DFT results

According to r2SCAN, a (110)-oriented slab of Pt$_5$Ta (approximately 14 Å thick, {311} in cubic notation, with rhodium replacing the outermost platinum) has a density of states N(E) averaged over approximately E$_F$ ± 0.2 eV of 0.836 states/eV per atom. According to LDA, a (001)-oriented slab of Ni$_3$GeSi$_2$ (approximately 8 Å in thickness, {101}-oriented in the parent tetragonal frame, platinum in place of the outermost nickel) has a density of states N(E) averaged over approximately E$_F$ ± 0.2 eV of 0.452 states/eV per atom. According to HSE06, the (10$\bar{1}$0) facet of Zn$_2$AgAu$_2$Sr (P$\bar{3}$m1) (d$_{slab}$ = 11.6 Å) (remark: doubtful) has a density of states N(E) averaged over approximately E$_F$ ± 0.2 eV of 0.343 states/eV per atom. According to BEEF-vdW, the (100) facet of IrTa$_4$ (I4/m) (d$_{slab}$ = 7.1 Å) has a density of states N(E) averaged over approximately E$_F$ ± 0.2 eV of 0.927 states/eV per atom. At the HSE06 level, NiSrGe$_2$ (R$\bar{3}$m) shows a density of states N(E) averaged over approximately E$_F$ ± 0.2 eV of 0.254 states/eV per atom and an average band velocity magnitude at E$_F$ of 8.322 10⁵ m/s. According to MS-PBEl, the (110) facet of CdLi$_2$Sb (Fm$\bar{3}$m) (d$_{slab}$ = 4.7 Å) has a density of states N(E) averaged over approximately E$_F$ ± 0.2 eV of 0.384 states/eV per atom. According to optPBE-vdW, the (0001) facet of Co (cobalt) (P6/mmm) (d$_{slab}$ = 4.0 Å) has a density of states N(E) averaged over approximately E$_F$ ± 0.2 eV of 1.498 states/eV per atom, a spin polarization ratio near the Fermi energy of -74.40 % and a maximum local spin moment of 1.828 Bohr magnetons. At the r²SCAN+SOC level, the (101) surface of Ti3Nb2Ru5 (P4/mmm) (9.0 Å film) shows a density of states N(E) averaged over approximately E$_F$ ± 0.2 eV of 0.698 states/eV per atom. At the r2SCAN level, CrNb$_4$N$_5$ (I4/m) shows a density of states N(E) averaged over approximately E$_F$ ± 0.2 eV of 0.369 states/eV per atom, a spin polarization ratio near the Fermi energy of 20.85 % and a maximum local spin moment of 2.544 Bohr magnetons. According to r2SCAN, the (11-20) surface of beta-USi2 (P6/mmm) (6.0 Å film) has a density of states N(E) averaged over approximately E$_F$ ± 0.2 eV of 0.659 states/eV per atom, a spin polarization ratio near the Fermi energy of 52.25 % and a maximum local spin moment of 2.397 Bohr magnetons. According to HSEsol, the (001) facet of Cu$_4$Ni$_4$Pd (I4/mmm) (d$_{slab}$ = 7.1 Å) has a density of states N(E) averaged over approximately E$_F$ ± 0.2 eV of 0.242 states/eV per atom and a maximum local spin moment of 0.999 Bohr magnetons. According to LDA, the (010) facet of CoZrSi (P2$_1$/m) (d$_{slab}$ = 3.8 Å) has a density of states N(E) averaged over approximately E$_F$ ± 0.2 eV of 0.755 states/eV per atom. At the HSE06 level, Ir$_5$Cr (P4/mmm) shows a density of states N(E) averaged over approximately E$_F$ ± 0.2 eV of 0.633 states/eV per atom. At the r²SCAN+D3(BJ)-ATM+SOC level, SrPdP (P-6m2) shows a density of states N(E) averaged over approximately E$_F$ ± 0.2 eV of 0.433 states/eV per atom and an average band velocity magnitude at E$_F$ of 6.176 10⁵ m/s. According to PBEsol, the (11$\bar{2}$0) facet of Zn$_2$Ca$_2$SrSi$_2$ (R$\bar{3}$m) (d$_{slab}$ = 8.3 Å) has a density of states N(E) averaged over approximately E$_F$ ± 0.2 eV of 0.685 states/eV per atom. At the v2-sregTM level, the (001) facet of Zr$_2$HfSc (Pnma) (d$_{slab}$ = 12.8 Å) shows a density of states N(E) averaged over approximately E$_F$ ± 0.2 eV of 1.056 states/eV per atom. According to r²SCAN+SOC, the (001) facet of Pt$_8$Ta (I4/mmm) (d$_{slab}$ = 7.8 Å) has a density of states N(E) averaged over approximately E$_F$ ± 0.2 eV of 0.952 states/eV per atom. At the HISS level, SnAuSb$_2$ (I$\bar{4}$2d) shows a density of states N(E) averaged over approximately E$_F$ ± 0.2 eV of 0.453 states/eV per atom. According to vdW-DF3-opt2, a two-dimensional (2D) nanosheet of ordered Zr$_{0.5}$Ti$_{0.5}$Te$_2$ (C2/m) (2-layer slab) has a density of states N(E) averaged over approximately E$_F$ ± 0.2 eV of 0.343 states/eV per atom. At the BEEF-vdW level, B2 ZnEr shows a density of states N(E) averaged over approximately E$_F$ ± 0.2 eV of 2.792 states/eV per atom, an average band velocity magnitude at E$_F$ of 1.054 10⁵ m/s, a spin polarization ratio near the Fermi energy of -77.87 % and a maximum local spin moment of 2.415 Bohr magnetons. According to HSE06, the (10-10) surface of SrAu2Cu (R-3m) (5.1 Å film) (remark: doubtful) has a density of states N(E) averaged over approximately E$_F$ ± 0.2 eV of 0.330 states/eV per atom. According to rev-vdW-DF2, GaAg$_8$ (I4/mmm) has a density of states N(E) averaged over approximately E$_F$ ± 0.2 eV of 0.273 states/eV per atom. At the HSE06 level, the (10-11) surface of Ti (P6/mmm) (20.5 Å film) shows a density of states N(E) averaged over approximately E$_F$ ± 0.2 eV of 0.568 states/eV per atom. According to r2SCAN, the (010) facet of K$_2$N$_2$Cl (C2/m) (d$_{slab}$ = 12.6 Å) has a density of states N(E) averaged over approximately E$_F$ ± 0.2 eV of 0.546 states/eV per atom. According to PBEsol, the (10$\bar{1}$0) facet of SnInPd$_4$Ca$_2$ (P$\bar{3}$m1) (d$_{slab}$ = 3.9 Å) (remark: doubtful) has a density of states N(E) averaged over approximately E$_F$ ± 0.2 eV of 0.679 states/eV per atom. At the HSE06+D3(BJ) level, a two-dimensional (2D) nanosheet of Zr$_2$HfSTe$_5$ (Cm) (2-layer slab) shows a density of states N(E) averaged over approximately E$_F$ ± 0.2 eV of 0.126 states/eV per atom. At the HSE06 level, the (0001) facet of Hg$_3$Eu (P6$_3$/mmc) (d$_{slab}$ = 7.6 Å) (remark: not the ground state; doubtful) shows a density of states N(E) averaged over approximately E$_F$ ± 0.2 eV of 0.525 states/eV per atom. According to r2SCAN, the (100) facet of Al$_2$Ta$_2$Hf (P4/mbm) (d$_{slab}$ = 10.7 Å) has a density of states N(E) averaged over approximately E$_F$ ± 0.2 eV of 0.837 states/eV per atom. According to vdW-DF-cx, the (100) facet of ZnPtHf (Cmcm) (d$_{slab}$ = 4.3 Å) (remark: doubtful) has a density of states N(E) averaged over approximately E$_F$ ± 0.2 eV of 0.736 states/eV per atom. At the HSE06 level, the (101) facet of SnIn$_2$Ag$_2$ (P4/mbm) (d$_{slab}$ = 9.1 Å) (remark: doubtful) shows a density of states N(E) averaged over approximately E$_F$ ± 0.2 eV of 0.321 states/eV per atom. At the PBEsol level, the (010) facet of PdY$_2$Ge (P2$_1$/m) (d$_{slab}$ = 12.8 Å) shows a density of states N(E) averaged over approximately E$_F$ ± 0.2 eV of 0.480 states/eV per atom. According to r2SCAN, Sr$_2$Ag$_2$PBi (P3m1) has a density of states N(E) averaged over approximately E$_F$ ± 0.2 eV of 0.029 states/eV per atom.